Computed values

At the DFT-r2SCAN level, SnPd12La4 (Im-3m) shows a mean Bader basin volume (La) of 19.6 Å³, a mean Bader basin volume (Pd) of 19.3 Å³ and a mean Bader basin volume (Sn) of 19.3 Å³.